Simulation summary

| Formula | Symmetry | Case | Theory | Density of states within about 0.4 eV of the Fermi level [states/eV per atom] |
|---|---|---|---|---|
| WGe$_{2}$ (tungsten digermanide) | I4/mmm | Sn$_{W}$ center, sublattice concentration 1/9 | r2SCAN+SOC | 0.291 |